Compound & Symmetry & Functional & DOS at the Fermi level (SOC included) [per eV per atom] \\
\hline
CsAu3Si & C2/m, #12 & r2SCAN & 0.22 \\